r2SCAN+rVV10 predicts that the reaction O-H* + MoF6 → O-MoF5* + HF at a full inhibitor layer of acetic acid (bound by AcOH + OH* → C2H3O2* + H2O; 3.4 per nm²), less one molecule per cell, on amorphous SiO2 with 4.1 OH/nm² (1.45 nm² supercell) (remark: one patch of a glass that a learned potential made; the slab has a lower form) has a reacting H-F distance at the transition state of 1.07 Å, a reacting Mo-O distance at the transition state of 2.04 Å, a reacting O-H distance at the transition state of 1.30 Å and a reacting Mo-F distance at the transition state of 2.16 Å.